First-principles data

At the r²SCAN+U level, Mn2FeWO6 in P1, no. 1 shows a max. atomic moment of 4.17 μ_B, a saturation magnetization of 0.00 T and a lowest energy among non-FM spin configurations, referenced to FM of -27 meV per magnetic atom.
According to r2SCAN, Hf4NbN4 in I4/m, no. 87 has a formation energy per atom of -1.66 eV per atom.
At the TASK level, Cs4TeO5 in I4, no. 79 shows a calculated Eg,dir^TASK − Eg,fund^TASK of 0.00 eV.
According to r²SCAN, of the electrons alone, at long wavelengths, Ca4ZnO5 in I4 has a birefringence of 0.010 and a refractive index of 1.943.
According to Boltzmann equation in r²SCAN, Gd2O3 in Ia-3, no. 206 has an average frequency-normalised phonon broadening at 300 K at the r2SCAN level of 1.5 %.
At the r2SCAN level, BiSc3Te2 in R-3m, no. 166 shows a calculated density of 6.31 g/cm^3, an energy relative to competing phases of 5 meV per atom, an energy of cohesion of 4.33 eV per atom and a N(EF) of 0.45 per eV per atom.
According to a fit to the RPA's screening (on r²SCAN's bands), MgZnTeSe in R3m, no. 160 has a screening parameter μ of 1.15 Å⁻¹.
According to r2SCAN, Mg3Pd4Au in Pmmm, no. 47 has a calculated density of 9.15 g/cm^3, an energy relative to competing phases of 2 meV per atom, an energy of cohesion of 3.76 eV per atom and a N(EF) of 0.21 per eV per atom.
At the r2SCAN level, the (123) Ta6Mo5Ir surface in Immm, no. 71 shows a surface formation energy of 2.99 J/m2.
According to HSEsol, NaZn2InTe4 in I-42m has a volume of 32.1 Å³/atom.
At the HSE06+D3 level, SrBi2O6 in P-31m shows a magnetization M of 0.00 μB per atom.
According to r2SCAN, the (20-1) Nd5AsS5 surface in C2/m, no. 12 has a surface formation energy of 0.60 J/m2.